Relaxed structures from a DFT study of the reaction 2 N (adatoms) → N2(g) (desorption of a group V dimer) at two adatoms in neighbouring hollows (bare N and bare N) on clean GaN(0001) with N adatoms, strained by −3.0% in its plane

They can include metastable forms and reference structures, such as a clean host or a free molecule. Learned potentials proposed many of the starting structures, and made any amorphous part.

A slab (B3F9Ga48H9N51), relaxed in r2SCAN+rVV10 with the first 45 atoms held:
120
Lattice="10.675 0 0 -5.3375 9.2448 0 0 0 27.5" pbc="T T F"
F 2.981 1.156 6
F 8.184 2.003 6
F -0.489 3.004 6
F -2.357 4.237 6
F 2.846 5.085 6
F 4.848 6.086 6
F 2.981 7.319 6
F -2.491 8.167 6
F -0.489 9.167 6
B 3.558 0 6.457
B -1.779 3.082 6.457
B 3.558 6.163 6.457
H 8.896 0 6.987
H 0.89 1.541 6.987
H 6.227 1.541 6.987
H 3.558 3.082 6.987
H 0.89 4.622 6.987
H 6.227 4.622 6.987
H -1.779 6.163 6.987
H -4.448 7.704 6.987
H 0.89 7.704 6.987
N 3.558 0 7.997
N 8.896 0 7.997
N 0.89 1.541 7.997
N 6.227 1.541 7.997
N -1.779 3.082 7.997
N 3.558 3.082 7.997
N 0.89 4.622 7.997
N 6.227 4.622 7.997
N -1.779 6.163 7.997
N 3.558 6.163 7.997
N -4.448 7.704 7.997
N 0.89 7.704 7.997
Ga 1.779 0 8.648
Ga 7.117 0 8.648
Ga -0.89 1.541 8.648
Ga 4.448 1.541 8.648
Ga 1.779 3.082 8.648
Ga 7.117 3.082 8.648
Ga -0.89 4.622 8.648
Ga 4.448 4.622 8.648
Ga -3.558 6.163 8.648
Ga 1.779 6.163 8.648
Ga -0.89 7.704 8.648
Ga 4.448 7.704 8.648
N 7.128 0.012 10.592
N 4.452 1.546 10.569
N 9.777 1.527 10.61
N 1.778 3.085 10.576
N 7.121 3.068 10.595
N -0.885 4.63 10.581
N 4.444 4.614 10.574
N -3.555 6.167 10.569
N 1.774 6.166 10.589
N -0.89 7.695 10.59
N 4.45 7.72 10.589
N -3.572 9.235 10.591
Ga 6.226 4.622 11.247
Ga 3.559 0.011 11.251
Ga 0.891 1.544 11.266
Ga 6.206 1.54 11.295
Ga -1.765 3.096 11.273
Ga 3.564 3.071 11.28
Ga 0.885 4.625 11.277
Ga -1.784 6.153 11.286
Ga 3.569 6.168 11.255
Ga 0.893 7.717 11.265
Ga 6.219 7.687 11.292
Ga 3.559 9.231 11.322
N 6.227 4.614 13.144
N 3.552 0.021 13.174
N 6.167 1.545 13.24
N 0.892 1.552 13.199
N -1.731 3.125 13.243
N 3.566 3.055 13.193
N 0.889 4.639 13.215
N -1.791 6.143 13.228
N 3.584 6.179 13.181
N 0.901 7.749 13.197
N 6.214 7.653 13.235
N 3.562 9.213 13.342
Ga 7.109 3.091 13.822
Ga 1.809 6.185 13.828
Ga -0.913 7.718 13.818
Ga -3.562 9.214 13.821
Ga 7.077 0.059 13.931
Ga -0.876 1.557 13.856
Ga 1.815 3.112 13.902
Ga 4.452 4.604 13.871
Ga -0.84 4.69 14
Ga 7.1 6.096 13.954
Ga 4.483 7.626 14.028
Ga 4.375 1.537 14.057
N 7.195 3.027 15.696
N 4.47 4.645 15.71
N 1.812 6.262 15.717
N -0.893 7.704 15.714
N -3.649 9.192 15.717
N 1.802 3.112 15.805
N 7.092 5.995 15.86
N 4.285 1.467 16.001
N -0.881 1.553 15.958
N 7.068 0.133 16.063
Ga 0.981 1.558 16.152
N -0.779 4.752 16.169
N 4.505 7.622 16.165
Ga 0.861 7.741 16.166
Ga -1.759 3.185 16.257
Ga 3.562 9.204 16.33
Ga 6.163 4.445 16.567
Ga -1.908 9.096 16.62
Ga 6.055 1.78 16.708
Ga 1.163 4.672 16.7
Ga 3.489 5.975 16.659
Ga -1.878 6.345 16.698
Ga -4.234 7.621 16.695
Ga 3.731 3.318 17.026
N -2.646 7.745 17.843
N 5.54 3.174 17.9
N 2.641 4.752 17.91

A slab (B3F9Ga48H9N49), relaxed in r2SCAN+rVV10 with the first 45 atoms held:
118
Lattice="10.675 0 0 -5.3375 9.2448 0 0 0 27.5" pbc="T T F"
F 2.981 1.156 6
F 8.184 2.003 6
F -0.489 3.004 6
F -2.357 4.237 6
F 2.846 5.085 6
F 4.848 6.086 6
F 2.981 7.319 6
F -2.491 8.167 6
F -0.489 9.167 6
B 3.558 0 6.457
B -1.779 3.082 6.457
B 3.558 6.163 6.457
H 8.896 0 6.987
H 0.89 1.541 6.987
H 6.227 1.541 6.987
H 3.558 3.082 6.987
H 0.89 4.622 6.987
H 6.227 4.622 6.987
H -1.779 6.163 6.987
H -4.448 7.704 6.987
H 0.89 7.704 6.987
N 3.558 0 7.997
N 8.896 0 7.997
N 0.89 1.541 7.997
N 6.227 1.541 7.997
N -1.779 3.082 7.997
N 3.558 3.082 7.997
N 0.89 4.622 7.997
N 6.227 4.622 7.997
N -1.779 6.163 7.997
N 3.558 6.163 7.997
N -4.448 7.704 7.997
N 0.89 7.704 7.997
Ga 1.779 0 8.648
Ga 7.117 0 8.648
Ga -0.89 1.541 8.648
Ga 4.448 1.541 8.648
Ga 1.779 3.082 8.648
Ga 7.117 3.082 8.648
Ga -0.89 4.622 8.648
Ga 4.448 4.622 8.648
Ga -3.558 6.163 8.648
Ga 1.779 6.163 8.648
Ga -0.89 7.704 8.648
Ga 4.448 7.704 8.648
N 1.774 0.006 10.587
N 7.123 0.006 10.587
N 4.453 1.55 10.579
N 9.78 1.536 10.6
N 1.78 3.093 10.586
N 7.111 3.071 10.593
N -0.883 4.624 10.579
N 4.443 4.615 10.593
N 1.778 6.155 10.585
N 7.116 6.157 10.575
N -0.881 7.701 10.579
N 4.442 7.71 10.586
Ga 3.569 0.005 11.255
Ga 6.215 1.536 11.295
Ga 0.887 1.553 11.269
Ga -1.78 3.095 11.271
Ga 3.56 3.07 11.289
Ga 0.881 4.632 11.3
Ga 6.221 4.611 11.269
Ga -1.77 6.16 11.263
Ga 3.557 6.166 11.275
Ga 0.901 7.698 11.267
Ga 6.221 7.704 11.252
Ga 3.561 9.238 11.301
N 3.576 0.008 13.186
N 6.195 1.524 13.242
N 0.884 1.573 13.211
N 3.56 3.05 13.233
N -1.78 3.117 13.226
N 0.865 4.647 13.243
N 6.217 4.596 13.203
N -1.765 6.162 13.183
N 3.565 6.174 13.226
N 0.921 7.693 13.184
N 6.224 7.702 13.18
N 3.571 9.228 13.273
Ga 1.793 -0.001 13.819
Ga -3.544 6.159 13.82
Ga -0.905 1.576 13.861
Ga 7.117 3.047 13.895
Ga 1.785 3.129 13.898
Ga 4.421 4.61 13.88
Ga -0.862 7.704 13.859
Ga 1.752 9.23 13.907
Ga 4.424 1.511 14.02
Ga -0.909 4.662 14.004
Ga 1.787 6.171 13.953
Ga 4.494 7.67 13.959
N 1.76 0.04 15.725
N 7.1 6.126 15.723
N -0.797 7.71 15.734
N 4.405 4.594 15.832
N -0.922 1.6 15.887
N 7.11 3.009 15.863
N 1.77 3.169 15.864
N 1.828 6.162 15.881
N 1.78 9.239 15.863
N 4.386 1.471 16.019
N -0.959 4.707 15.979
N 4.57 7.676 16.008
Ga 0.908 1.583 16.168
Ga 6.215 4.594 16.159
Ga 3.578 9.221 16.254
Ga -1.851 6.353 16.625
Ga -4.224 7.7 16.644
Ga 0.891 7.678 16.618
Ga -1.849 9.061 16.634
Ga 6.205 1.497 16.718
Ga 3.534 3.089 16.7
Ga 8.857 3.139 16.73
Ga 0.851 4.688 16.706
Ga 3.57 6.124 16.72
N -2.666 7.707 17.806
